Simulation summary

We ran r²SCAN+U on rhombohedral CrFeO3 in R32, No. 155 and found that its in-plane strain for the best match to the Ni(111) substrate without symmetry breaking is 1.9 %, its minimum matching area on Ni(111) within 2% lattice mismatch is 21 Å², its misfit strain for the best simple symmetry-preserving match to Ni(111) is 1.9 % and its epitaxial strain on Ni(111) (best simple match) is 1.9 %.
We ran r2SCAN on tetragonal BaFe2GdO5 in P4/mmm, No. 123 and found that its in-plane strain for the best match to the Fe(001) substrate without symmetry breaking is 3.2 %, its minimum matching area on Fe(001) within 2% lattice mismatch is 140 Å², its misfit strain for the best simple symmetry-preserving match to Fe(001) is 3.2 % and its epitaxial strain on Fe(001) (best simple match) is 3.2 %.